DFT results

[transition-state theory on r²SCAN+rVV10] a-SiO2 with an OH site density of 4.1 sites/nm², Mo(CO)6 adsorbed on a full inhibitor layer of 1,2,4-triazole (bound by triazole + OH* → C2H2N3* + H2O; 3.4 per nm²), less one molecule per cell,, lateral cell area: 1.45 nm² (remark: not checked against measurements; one patch of a glass that a learned potential made; the slab has a lower form; with estimated vibrations): k_B T² d ln k_des/dT for molecular desorption at 250 °C = 0.58 eV, log10 of the pre-exponential factor for molecular desorption in s⁻¹ at 250 °C = 16.4, decadic logarithm of the molecular desorption rate constant in s⁻¹ at 150 °C = 9.5, decadic logarithm of the molecular desorption rate constant in s⁻¹ at 250 °C = 10.9, decadic logarithm of the molecular desorption rate constant in s⁻¹ at 350 °C = 11.7
[transition-state theory on r²SCAN+rVV10] a-Si3N4 with an areal density of 4.3 per nm² for NH2 and 4.3 per nm² for NH, dicarbonyl(cyclopentadienyl)(ethyl)ruthenium adsorbed on a full inhibitor layer of acetylacetone (enol) (bound by Hacac + NH2* → C5H7O2* + NH3; 3.4 per nm²), less one molecule per cell,, lateral cell area: 1.16 nm² (remark: not checked against measurements; one patch of a glass that a learned potential made; the slab has a lower form; with estimated vibrations): k_B T² d ln k_des/dT for molecular desorption at 250 °C = 0.74 eV, log10 of the pre-exponential factor for molecular desorption in s⁻¹ at 250 °C = 17.9, decadic logarithm of the molecular desorption rate constant in s⁻¹ at 150 °C = 9.1, decadic logarithm of the molecular desorption rate constant in s⁻¹ at 250 °C = 10.8, decadic logarithm of the molecular desorption rate constant in s⁻¹ at 350 °C = 11.9